Simulation summary

DFT (r2SCAN) gives CaSnF6 [Fm-3m] a density of 3.008 g/cm³, a mean distance to the nearest neighbour of 2.009 Å, a lattice constant a of 8.445 Å and a mean distance from the Sn site to its 6 nearest neighbours of 1.974 Å.
DFT (PBEsol) predicts that SbGa3N2As2 [Cm] (at 3 GPa) has a calculated band gap of 0.0 eV.
DFT (r2SCAN) predicts that Rb3FeO4 [No. 139] (at the lattice parameters of K3FeO4) (remark: doubtful: two programs disagree under PBEsol) has a magnetic moment of 0.6 μB per atom.
mBEEF gives TaCr3S8 [No. 166] (uud state) a density of states within about 0.4 eV of the Fermi level of 0.588 states/eV per atom, a spin polarisation near the Fermi level of 19.73 %, a largest spin moment on one atom of 2.808 μB and an energy relative to the parallel start of 83.75 meV per Cr atom.